When aqueous [MoO2(C9H6NO)(OH)(H2O)] (distorted octahedral, singlet, ligand bound by 1 phenolic O and 1 ring N; ligand, in any protonation state: 8-hydroxyquinolinate) is calculated with ωB97M-V/SMD//B3LYP-D4 with no outer waters, the Wiberg bond order from Mo to the ligand's phenolic O is 0.58, the Wiberg bond order from Mo to the ligand's ring N is 0.27, the lowest Wiberg bond order from Mo to oxo is 1.67, the highest Wiberg bond order from Mo to oxo is 1.74, the Wiberg bond order from Mo to hydroxide is 0.77 and the Wiberg bond order from Mo to water is 0.15.
When MoO3(C9H6NO)(OH)²⁻ (aq) (distorted octahedral, singlet, ligand bound by 1 phenolic O and 1 ring N; ligand, in any protonation state: 8-hydroxyquinolinate) is calculated with ωB97M-V/SMD//B3LYP-D4 with no outer waters, the Wiberg bond order from Mo to the ligand's phenolic O is 0.31, the Wiberg bond order from Mo to the ligand's ring N is 0.21, the lowest Wiberg bond order from Mo to oxo is 1.41, the highest Wiberg bond order from Mo to oxo is 1.46 and the Wiberg bond order from Mo to hydroxide is 0.44.